Computed values

- Ca2Au2Bi (Cmmm, No. 65): r2SCAN+rVV10 (remark: metallic, and in good metals electrons carry most of the heat) K/μ 2.44, longitudinal acoustic velocity 3.11 km/s, shear wave velocity 1.60 km/s, average sound speed v_avg 1.79 km/s, θ_Debye 183 K, minimum lattice thermal conductivity 0.41 W/m·K
- PbReO4F (C2/m, No. 12): r2SCAN+rVV10 electron effective mass at 12° from [10−1] 1.4 m₀, electron effective mass at 4° from [101] 2.8 m₀, electron m* (∥ b) 4.0 m₀
- TlMo3O8 (C2/m, No. 12): r2SCAN+U minimum molybdenum–oxygen bond distance d_min 1.72 Å, minimum thallium–oxygen bond distance d_min 2.89 Å
- elpasolite Rb2KCrF6: r2SCAN+U valence-band effective DOS at room temperature 4.2e+21 per cm³, ΔE to next VB (same spin) 0.00 eV, energy offset to the valence-band maximum of the other spin channel 2.36 eV